DFT results

- alpha-quartz SiO2, Sb_{Si} center, charge +1, atom: Si with 4 O at 1.60 to 1.67 Å, 3.2 Å from the defect: r2SCAN ΔSCF (remark: such values missed their lab check; the frozen core may make Si's shifts 10 to 20% too large) Si 2p core-level shift relative to the perfect crystal 1.01 eV, Si 2p initial-state CLS vs. defect-free bulk 1.11 eV, core-hole screening component of the silicon 2p XPS chemical shift vs. the defect-free crystal -0.10 eV
- pristine Cu(111), ordered monolayer of the alcohol C12H26O (R-OH → RO* + ½ H2, R = dodecyl), molecular coverage 3.64 nm⁻², 1 per periodic cell: r2SCAN+rVV10 on rev-vdW-DF2 geometries (remark: not checked against measurements) grafting energy per molecule from the vapour onto the ungrafted surface (favourable when negative) -1.39 eV, work function of the bare surface 4.95 eV
- amorphous multicomponent oxide with In, Ga and Zn cations in a mole ratio of 5:1:6, O atom (neighbours Zn at 1.98 Å (which has 4 O), Zn at 1.98 Å (4 O), Zn at 2.04 Å (4 O), In at 2.09 Å (5 O); 3.14 Å from the defect) at an O vacancy holding one H (charge +1; as H on metal; the missing O was bonded to 1 In, 1 Ga and 1 Zn; nearest metals Zn at 1.8 Å, Ga at 2.0 Å, In at 2.7 Å, Zn at 3.3 Å and Zn at 3.4 Å): r2SCAN (remark: not checked against measurements; a learned potential made the glass; without the cell's charged background, about 0.2 eV higher per unit of positive charge; with the core hole its sign may differ) O 1s binding energy shift without final-state effects, relative to the O average in the defect-free film 0.07 eV, initial-state O 1s core-level binding energy shift relative to the same atom in the defect-free structure -0.16 eV
- amorphous In-Ga-Zn oxide (In:Ga:Zn = 10:1:1), O atom (bonded to 4 In; 3.25 Å from the defect) at interstitial H (charge -1; as a hydroxyl; nearest metals In at 2.6 Å, In at 2.6 Å, In at 2.8 Å, In at 2.9 Å and In at 3.0 Å): r2SCAN (remark: such values missed their lab check; a learned potential made the glass; it may ionize in a larger cell; metals trap two of the electrons, and in HSE06 such forms are almost never as stable as charge +1; includes a lasting rearrangement of the glass) oxygen-17 quadrupolar coupling C_Q -1.52 MHz, η (EFG) 0.86
- Lu4Ni13C4 (Cmmm), r2SCAN-relaxed structure, c < a < b: r2SCAN + Boltzmann transport with a constant relaxation time (remark: this method missed its lab check on Hall coefficients for a constant mean free path; a component's sign depends on the scattering that is assumed) ordinary low-field Hall coefficient R_H for B ∥ a at 295 K (negative for electrons) 2.82 ×10⁻¹⁰ m³/C, ordinary Hall coefficient R_0 at 295 K in a weak field parallel to b (negative for electron-like carriers) 9.84 ×10⁻¹⁰ m³/C, R_H (ordinary, B → 0, B ∥ c, T = 295 K, negative if electron-like) 1.78 ×10⁻¹⁰ m³/C, direction-averaged ordinary low-field Hall coefficient R_H at 295 K (negative for electrons) 4.82 ×10⁻¹⁰ m³/C
- one Hf-for-Si substitution 3.1 Å deep in PtSi(011) with Si termination, axes chosen so that b < a < c: BEEF-vdW on rescaled rev-vdW-DF2 geometries (remark: the same calculation in rev-vdW-DF2 missed its lab check on pure metals) energy to replace one silicon atom with hafnium using the elemental solids as reservoirs -0.28 eV, energy of segregation from the corresponding site 5.1 Å deep to this site (negative if favorable) -0.49 eV
- o-HfO2 (Pca2_1), N_{O}–Al_{Hf} complex, charge-state-specific ground-state geometry: HSE06 (remark: the supercell may bias an open shell's anisotropy; not checked against measurements) change in formation energy per unit tensile biaxial strain in the (001) plane for charge state +1 with the Fermi level at the valence band maximum -7 meV/%, first derivative of the defect formation energy with respect to tensile strain, [100] uniaxial stress, q = +1, Fermi level pinned at the top of the valence band -1 meV/%
- one Sn atom on substrate-free monolayer 1H-WS2 with a W-centred vacancy including three of its first-shell S atoms (cut from the top face): HSE06+rVV10 on r2SCAN+rVV10 geometries (remark: not checked against measurements; leaving the opening costs more) through-sheet diffusion barrier from above, starting at the landing site 0.52 eV, activation energy for passing through the sheet from below, starting from the landing site 0.73 eV